{"compound": "VSSe", "space_group": "P6₃mc", "system": "lattice parameters set to SnSSe values", "method": "DFT-LDA", "density of states within about 0.2 eV of the Fermi level [states/eV per atom]": 1.265, "spin polarisation near the Fermi level [%]": 88.11, "largest spin moment on one atom [μB]": 1.168}